Relaxed structures from a DFT study of Ru substituting for Al at the Σ9 (221)[1-10] symmetric tilt grain boundary in CsCl-type NiAl

They can include metastable forms and reference structures, such as a clean host or a free molecule. Learned potentials proposed many of the starting structures, and made any amorphous part.

A bicrystal and its third vector (Al83Ni84Ru), relaxed in r2SCAN:
168
Lattice="6.075 6.0749 -0.0079 -6.075 6.0749 -0.0078 -0.0001 -0.0359 27.6721" pbc="T T T"
Al -4.054 4.301 0.318
Al -0.002 4.3 0.322
Al 4.049 4.301 0.31
Ni -0.002 2.115 1.298
Ni -4.052 6.529 1.337
Ni -0.002 6.529 1.345
Ni 4.047 6.529 1.345
Ni -2.028 8.194 1.274
Ni 2.024 8.194 1.281
Al -2.026 5.6 2.293
Al 2.022 5.6 2.285
Al -0.002 11.683 2.29
Al -2.029 2.754 2.749
Al 2.024 2.754 2.741
Ni -4.055 4.22 2.746
Ni 4.05 4.22 2.738
Al -0.002 8.829 2.736
Ni -0.002 4.219 2.754
Ni -2.02 7.679 3.65
Ni -0.002 1.619 3.685
Ni 2.015 7.679 3.657
Al -4.054 6.283 3.996
Al -0.002 6.277 4.016
Al 4.049 6.283 4.004
Ni -2.03 4.829 4.541
Ni 2.025 4.829 4.533
Ni -0.002 10.905 4.543
Al -2.025 9.612 5.026
Al 2.02 9.612 5.034
Al -0.002 3.55 5.064
Ni -2.028 2.192 5.447
Ni 2.023 2.192 5.439
Ni -0.002 8.26 5.451
Al -2.029 6.894 5.942
Al 2.024 6.894 5.95
Al -0.002 0.828 5.973
Ni -4.056 5.556 6.404
Ni -0.002 5.576 6.447
Ni 4.051 5.556 6.396
Al -2.021 4.216 6.923
Al 2.016 4.216 6.915
Al -0.002 10.265 6.937
Ni -2.043 8.914 7.373
Ni 2.038 8.914 7.381
Ni -0.002 2.878 7.451
Al -4.062 7.583 7.82
Al 4.057 7.583 7.828
Al -0.002 7.603 7.865
Ni -0.002 0.126 8.379
Ni -2.03 6.247 8.351
Ni 2.025 6.247 8.358
Al -4.045 4.866 8.781
Al 4.04 4.866 8.774
Al -0.002 4.953 8.858
Ni -2.001 3.557 9.297
Ni 1.996 3.557 9.289
Ni -0.002 9.626 9.364
Al -0.002 2.111 9.778
Al -2.021 8.244 9.763
Al 2.016 8.244 9.771
Ni -4.041 6.86 10.126
Ni 4.036 6.86 10.134
Ni -0.002 7.055 10.266
Al -1.98 5.6 10.847
Al 1.975 5.6 10.84
Al -0.003 11.631 10.843
Ni -3.923 4.123 11.066
Ni -0.002 4.057 11.108
Ni 3.918 4.123 11.058
Al -2.007 2.768 11.643
Al 2.002 2.768 11.635
Ni -2.004 7.747 12.215
Ni 1.999 7.747 12.223
Ru -0.003 9.384 12.165
Ni -0.003 1.645 12.286
Ni -0.002 6.119 12.442
Ni -4.036 6.155 12.422
Ni 4.031 6.155 12.43
Al -0.002 11.697 13.538
Al -0.002 3.754 13.566
Al -2.026 5.704 13.592
Al 2.021 5.704 13.584
Al -2.08 9.826 13.572
Al 2.075 9.826 13.58
Al -4.093 7.793 14.139
Al -0.002 7.789 14.112
Al 4.088 7.793 14.146
Ni -2.025 3.907 15.105
Ni 2.02 3.907 15.097
Ni -0.002 9.966 15.078
Ni -4.039 5.581 15.179
Ni -0.003 5.577 15.17
Ni 4.034 5.581 15.171
Al -0.002 0.423 16.089
Al -2.025 6.519 16.095
Al 2.02 6.519 16.103
Al -0.003 3.277 16.568
Ni -4.058 7.888 16.557
Ni -0.003 7.884 16.55
Ni 4.053 7.888 16.564
Al -2.031 9.352 16.555
Al 2.026 9.352 16.563
Ni -0.003 10.492 17.439
Ni -2.025 4.429 17.479
Ni 2.02 4.429 17.471
Al -4.053 5.831 17.828
Al -0.003 5.832 17.831
Al 4.048 5.831 17.821
Ni -2.026 7.284 18.345
Ni -0.003 1.206 18.352
Ni 2.021 7.284 18.353
Al -2.027 2.499 18.863
Al 2.022 2.499 18.855
Al -0.003 8.573 18.851
Ni -2.025 9.926 19.235
Ni 2.02 9.926 19.243
Ni -0.002 3.853 19.263
Al -2.029 5.213 19.776
Al 2.024 5.213 19.768
Al -0.003 11.284 19.754
Ni -4.055 6.55 20.212
Ni -0.003 6.55 20.224
Ni 4.05 6.55 20.22
Al -0.003 1.829 20.734
Al -2.027 7.907 20.72
Al 2.022 7.907 20.728
Ni -2.026 3.186 21.225
Ni 2.021 3.186 21.217
Ni -0.003 9.263 21.216
Al -4.053 4.522 21.658
Al -0.003 4.523 21.663
Al 4.047 4.522 21.65
Ni -2.028 5.878 22.183
Ni 2.023 5.878 22.176
Ni -0.003 11.952 22.173
Al -4.053 7.227 22.595
Al -0.003 7.228 22.605
Al 4.048 7.227 22.603
Ni -0.003 2.467 23.127
Ni -2.028 8.545 23.108
Ni 2.023 8.545 23.116
Al -2.027 3.887 23.599
Al 2.022 3.887 23.592
Al -0.003 9.962 23.591
Ni -4.052 5.239 23.978
Ni -0.003 5.24 23.982
Ni 4.047 5.239 23.97
Al -0.003 0.431 24.7
Al -2.028 6.507 24.683
Al 2.023 6.507 24.691
Ni -4.053 7.974 24.899
Ni -0.003 7.975 24.909
Ni 4.048 7.974 24.907
Al -2.028 9.283 25.45
Al -0.003 3.207 25.468
Al 2.023 9.283 25.458
Ni -2.027 4.303 26.12
Ni 2.022 4.303 26.112
Ni -0.003 10.377 26.113
Ni -4.053 5.905 26.289
Ni -0.003 5.906 26.291
Ni 4.048 5.905 26.281
Al -0.003 0.265 27.445
Al -2.027 2.205 27.401
Al 2.022 2.205 27.393
Al -2.028 6.34 27.427
Al 2.023 6.34 27.435
Al -0.003 8.28 27.393
